First-principles data

formula & system & functional & remark & initial-state O 1s binding-energy shift (relative to its element's mean in the defect-free film) [eV] & initial-state O 1s binding-energy shift (relative to the same atom without the defect) [eV] \\
\hline
a-InGaZnO$_4$ (cooling rate 270 K/ps) & O atom (bonded to 1 In, 1 Ga and 2 Zn; 3.79 Å from the defect) at an O vacancy holding two H (charge 0; as two H on metals; the missing O was bonded to 2 In and 2 Zn; nearest metals Zn at 1.8 Å, Zn at 2.0 Å, In at 2.2 Å, Ga at 3.4 Å and Ga at 3.5 Å) & DFT (r2SCAN) & not checked against measurements; a learned potential made the glass; includes a lasting rearrangement of the glass; with the core hole its sign may differ & 0.46 & -0.07 \\